| compound | space group | theory | remark | mean electron effective mass [electron masses] |
|---|---|---|---|---|
| ordered Hg0.5Zn0.5S0.5Te0.5 | Cm, No. 8 | r2SCAN meta-GGA | - | 0.06 |
| ordered Ga0.4Al0.6As0.8Sb0.2 | Imm2, No. 44 | r²SCAN+SOC | doubtful | 0.12 |
| TiGeTe6 | C2/m, No. 12 | r²SCAN+D3(BJ) | - | 0.24 |
| GaLuO3 | R-3c, No. 167 | DFT (PBEsol) | - | 0.37 |